BeCu2GeS4 (I-42m) was studied in LDA, where its minimum optical phonon frequency ω_min at the Γ point (imaginary modes negative) equals 103.9 cm⁻¹. Within PET-MAD-S 1.6 (machine-learned potential), Li4AuCl3 (Pm-3m) is found to have a minimum optical phonon frequency ω_min at the Γ point (imaginary modes negative) of 43.62 cm⁻¹. Within PBEsol, Ge3SnS2Se2 (Cmmm) is found to have a minimum optical phonon frequency ω_min at the Γ point (imaginary modes negative) of -132.0 cm⁻¹. Within PET-OMat-S (machine-learned potential), Zr4Pt2CN (P-3m1) is found to have a minimum optical phonon frequency ω_min at the Γ point (imaginary modes negative) of 59.81 cm⁻¹. Rb3Li2I5 (Immm) was studied in PBEsol, where its minimum optical phonon frequency ω_min at the Γ point (imaginary modes negative) equals 23.65 cm⁻¹, its mean electronic dielectric constant ε∞ equals 3.441 and its orientationally averaged refractive index in the long-wavelength limit equals 1.855. Sc3Au2Rh (P4/mmm) was studied in PBEsol, where its minimum optical phonon frequency ω_min at the Γ point (imaginary modes negative) equals 53.23 cm⁻¹, its phonon-induced electrical resistivity parallel to the basal plane at 300 K equals 18.93 micro-ohm cm, its phonon-limited resistivity along the c axis at 300 K equals 29.32 micro-ohm cm, its EPC constant λ equals 0.492 and its mean free path of electrons at 300 K equals 5.093 nm. Within HSE06, CaYLiS3 (C2/m) is found to have a minimum optical phonon frequency ω_min at the Γ point (imaginary modes negative) of 88.21 cm⁻¹. Within PET-MAD-S 1.6 (machine-learned potential), InGaZnO4 (indium gallium zinc oxide) (R3m) is found to have a minimum optical phonon frequency ω_min at the Γ point (imaginary modes negative) of 90.57 cm⁻¹. Within PBEsol, V5Pd (Cmmm) (keeping the Nb5Pd lattice) is found to have a minimum optical phonon frequency ω_min at the Γ point (imaginary modes negative) of 42.53 cm⁻¹. Within r2SCAN, CaMg2Au2 (I4/mmm) is found to have a minimum optical phonon frequency ω_min at the Γ point (imaginary modes negative) of 68.74 cm⁻¹. Within GFN1-xTB (tight binding), Pb5SnTe6 (C2/m) is found to have a minimum optical phonon frequency ω_min at the Γ point (imaginary modes negative) of 37.21 cm⁻¹. Within PBEsol, Cd2HgZnSe4 (Cm) is found to have a minimum optical phonon frequency ω_min at the Γ point (imaginary modes negative) of 24.00 cm⁻¹.